- cubic VN (vanadium nitride) (Fm-3m), (110) cleavage, cleavage across an interplanar gap of 1.45 Å, exposing V and N atoms on each side: r2SCAN+rVV10 on r2SCAN geometries (remark: not checked against measurements; in r2SCAN the structure is unstable, or nearly so, even before it's strained; r2SCAN probably overstates the clean faces' magnetism) rigid-block cohesive strength estimated at the separation of maximum traction in r2SCAN 43.9 GPa